Calculations on the reaction Si-N + H2O → Si-OH + H-N of one molecule with one Si-N bond in Si36N22C28H54 model of a-SiCN:H at 39 at% H (TS for attack on Si at one typical site: 1.72 Å bond, Si with 4 N neighbors, leaving N with 3 Si neighbors, angles to the bond 120° and 127°) with r2SCAN+rVV10 (remark: the glass is a bond-switching model; other bonds change too; the attacked bond doesn't fully break) yield an imaginary wavenumber with the rest of the glass held still of 1099 cm-1, a distance from the attacked Si to the leaving N of 1.79 Å, a distance from the attacked Si to the molecule's O of 2.52 Å, a distance from the molecule's O to the transferred H of 1.29 Å and a distance from the leaving N to the transferred H of 1.29 Å.
Calculations on the reaction Si-Si + NH3 → Si-NH2 + H-Si of one molecule with one Si-Si bond in a-SiC:H with 42 at.% H (modeled as Si40C44H60) (at one 2.33 Å bond picked as typical, with the attacked Si bonded to 1 H, 1 C and 2 Si, and the leaving Si to 3 C and 1 Si at angles of 99°, 103° and 114° to the bond, at the transition state) with r2SCAN+rVV10 (remark: the glass is a bond-switching model) yield an imaginary wavenumber with the rest of the glass held still of 1309 cm-1, a distance from the attacked Si to the leaving Si of 2.64 Å, a distance from the attacked Si to the molecule's N of 1.84 Å, a distance from the molecule's N to the transferred H of 1.31 Å and a distance from the leaving Si to the transferred H of 1.80 Å.
Calculations on the reaction Si-O + H2 → Si-H + H-O of one molecule with one Si-O bond in BPSG with an atomic ratio B:P:Si = 3:2:14 (modeled as Si28B6P4O75) (one 1.62 Å bond taken as typical, in a 136° Si–O–Si linkage with 4 O on the attacked Si and 2 Si on the leaving-group O, on reaching the transition state) with r2SCAN+rVV10 (remark: the glass is a bond-switching model) yield an imaginary wavenumber with the rest of the glass held still of 1061 cm-1, a distance from the attacked Si to the leaving O of 1.91 Å, a distance from the attacked Si to the molecule's attacking H of 1.63 Å, a distance from the molecule's attacking H to the transferred H of 1.06 Å and a distance from the leaving O to the transferred H of 1.19 Å.
Calculations on the reaction Si-O + H2 → Si-H + H-O of one molecule with one Si-O bond in SiO2 (amorphous) (transition state for one 1.62 Å Si–O bond chosen for a low TS energy, attacked Si bonded to 4 O, leaving O bonded to 2 Si with a bond angle of 132°) with r2SCAN+rVV10 (remark: a learned potential made the glass) yield an imaginary wavenumber with the rest of the glass held still of 1085 cm-1, a distance from the attacked Si to the leaving O of 1.88 Å, a distance from the attacked Si to the molecule's attacking H of 1.67 Å, a distance from the molecule's attacking H to the transferred H of 0.98 Å and a distance from the leaving O to the transferred H of 1.27 Å.
Calculations on the reaction Si-C + H2 → Si-H + H-C of one molecule with one Si-C bond in amorphous SiBCN (hydrogen content 8 at.%, cell composition Si28B24N54C8H10) (at one 1.82 Å bond picked for a low transition state, with the attacked Si bonded to 3 N and 1 C, and the leaving C to 1 B and 2 Si at angles of 106° and 133° to the bond, at the transition state) with r2SCAN+rVV10 (remark: the glass is a bond-switching model; other bonds change too; the attacked bond doesn't fully break) yield an imaginary wavenumber with the rest of the glass held still of 1322 cm-1, a distance from the attacked Si to the leaving C of 1.89 Å, a distance from the attacked Si to the molecule's attacking H of 1.92 Å, a distance from the molecule's attacking H to the transferred H of 1.16 Å and a distance from the leaving C to the transferred H of 1.34 Å.
With r2SCAN+rVV10, we obtain for the reaction Si-O + HCl → Si-Cl + H-O of one molecule with one Si-O bond in fluorosilicate glass (SiOF) with 7 atomic percent fluorine (model composition Si36F8O68) (at one 1.62 Å bond picked for a low product, with the attacked Si bonded to 1 F and 3 O, and the leaving O to 2 Si at an angle of 135° to the bond, at the transition state) (remark: the glass is a bond-switching model) an imaginary wavenumber with the rest of the glass held still of 251 cm-1, a distance from the attacked Si to the leaving O of 1.78 Å, a distance from the attacked Si to the molecule's Cl of 2.46 Å, a distance from the molecule's Cl to the transferred H of 1.68 Å and a distance from the leaving O to the transferred H of 1.11 Å.